With r2SCAN on HSE06 geometries, we obtain for P on Si's site next to interstitial C in 4H-SiC [P63mc] (4H polytype, charge 0, spin 1/2, on the hexagonal site of Si, about Cs symmetry, nucleus: C with 1 P at 1.80 Å and 3 Si at 1.88 to 1.93 Å, 2.84 Å from the atom with the most spin, mean of 2 alike) (remark: in a test radical the isotropic part was over 25% off the all-electron value) an isotropic ¹³C hyperfine coupling a of 34.3 MHz and an axial ¹³C hyperfine coupling b (A∥ = a + 2b) of 3.10 MHz. Calculations on N on C's site next to a vacancy of C in C [Fd-3m] (charge -2, spin 1/2, about Cs symmetry, nucleus: C with 4 C at 1.51 to 1.56 Å, 1.51 Å from the atom with the most spin, mean of 2 alike) with PBEsol on HSE06 geometries yield an isotropic ¹³C hyperfine coupling a of -6.51 MHz, an axial ¹³C hyperfine coupling b (A∥ = a + 2b) of 1.59 MHz and a net spin on the atom (in its Voronoi cell) of 0.010 electrons. With DD-PBE0 on HSE06 geometries, we obtain for a C(i) center in β-Si3N4 (charge 0, spin 1, about Cs symmetry, nucleus: C with 1 N at 1.40 Å and 3 Si at 1.86 Å, part of the defect, 1.4 Å from the atom with the most spin) an isotropic ¹³C hyperfine coupling a of -20.0 MHz, an axial ¹³C hyperfine coupling b (A∥ = a + 2b) of -0.52 MHz and a net spin on the atom (in its Voronoi cell) of 0.112 electrons. Calculations on C on O's site in alpha-Al2O3 [R-3c] (charge -1, spin 1/2, about C2 symmetry, nucleus: C with 4 Al at 1.88 to 1.97 Å, part of the defect and with the most spin) with HSE yield an isotropic ¹³C hyperfine coupling a of 28.4 MHz, an axial ¹³C hyperfine coupling b (A∥ = a + 2b) of 64.6 MHz, a net spin on the atom (in its Voronoi cell) of 0.733 electrons, a net s spin on the atom (in its PAW sphere) of 0.016 electrons and a net p spin on the atom (in its PAW sphere) of 0.360 electrons.